Calculated properties

Formula	System	Theory	Remark	Result
Bi3Zr/a-Al2O3 interface	-	r²SCAN with HSE06 band edges	a learned potential made the glass; doubtful	φBp 4.198 eV
Bi(01-12) (R-3m)/ScAlCO(01-12) (R-3m) junction	-	r²SCAN+rVV10	-	shortest interatomic distance across the interface 2.36 angstrom; potential step due to the interface dipole 1.04 eV
PaN(100) (Fm-3m)/SrWO4(001) (I41/a) junction	-	r²SCAN+rVV10	-	shortest interatomic distance across the interface 2.30 angstrom; potential step due to the interface dipole -0.08 eV
Sb2S3(101) (Pnma)/In2S3(001) (I41/amd) junction	-	r²SCAN+rVV10	-	work of separation 0.34 J/m²; shortest interatomic distance across the interface 2.56 angstrom; potential step due to the interface dipole -0.09 eV
Fe4N(110) (Pm-3m)/Te(10-10) (P3121) junction	-	r²SCAN+rVV10	this method failed a lab check: work of separation	work of separation 2.44 J/m²
CoSi(110) (P213)/Cs2PbCl6(110) (Fm-3m) junction	-	r²SCAN+rVV10	this method failed a lab check: work of separation	work of separation 0.86 J/m²
HfTe2(0001) (P-3m1)/ZnSnAs2(110) (I-42d) junction	-	r²SCAN+rVV10	-	shortest interatomic distance across the interface 3.39 angstrom; potential step due to the interface dipole 0.03 eV
F as an interstitial at the interface of NiSi(101) on Si(111)	1.95×10¹⁴ per cm²	HSE06	another sort of site lies lower; a lone dopant may differ; an idealized interface; the same calculation in r2SCAN failed its lab check	electron barrier height 0.86 eV; Schottky barrier height for holes 0.30 eV